DFT results

CH2OH on Rh(211) with 1.7 hfac nm⁻² preadsorbed, 1.78 nm² cell, hfac: hexafluoroacetylacetonate; rev-vdW-DF2 (remark: this method missed its lab check on clean surfaces; the layer has a lower arrangement that the search missed; the search may have missed a lower arrangement of the layer; the clean surface's cell may differ in width); weakening of adsorption relative to the clean surface (positive if weaker): -0.14 eV
C2H5 adsorbed on Ru(0001) precovered with 0.6 cymene per nm², 1.59 nm² cell, cymene: p-cymene; r²SCAN+rVV10//rev-vdW-DF2 (remark: the same calculation in rev-vdW-DF2 missed its lab check on clean surfaces; the clean surface's cell may differ in width); weakening of adsorption relative to the clean surface (positive if weaker): 0.10 eV